DFT results

With RPBE//rev-vdW-DF2, we obtain for the reaction MoN(CO)2* → Mo(CO)2* + N* on Mo/N-terminated β-Mo2N(001) (remark: the barrier may be far too high, as the path may not begin at the reactant's lowest pose) a reaction barrier measured from the adsorbed reactant of 1.07 eV. With optB88-vdW//rev-vdW-DF2, we obtain for cyclo[CH2CH2CH2CHCH]* → cyclo[CH2CH2CHCHCH]* + H* on Al/Rh-terminated RhAl(110) (remark: the same calculation in rev-vdW-DF2 missed its lab check) a reaction barrier measured from the adsorbed reactant of 0.90 eV and a TS energy vs. gas-phase reactant of -0.24 eV. Calculations on CH3CH(CH2)NC(CH3)NCH(CH3)CH3* → CH3CH(CH)NC(CH3)NCH(CH3)CH3* + H* on Co(0001) with optB88-vdW//rev-vdW-DF2 (remark: the same calculation in rev-vdW-DF2 missed its lab check) yield a reaction barrier measured from the adsorbed reactant of 0.58 eV. Calculations on the elementary step MoOCl4* → MoOCl3* + Cl* on O-covered Mo(110) with 10.7 preadsorbed O atoms per nm² (in-plane cell area 1.12 nm²) with r2SCAN+rVV10//rev-vdW-DF2 (remark: the same calculation in rev-vdW-DF2 missed its lab check on clean surfaces' barriers; the layer rearranges into a higher form than its reference, and a lower one may exist; a pose with a barely broken bond is lower; an adsorbed state may be short-lived; it may split as it lands; the layer has a lower arrangement that the search missed; the barrier may be far too high, as the path may not begin at the reactant's lowest pose; a lower path, on which other bonds change too, may exist) yield a reaction barrier measured from the adsorbed reactant of 0.75 eV.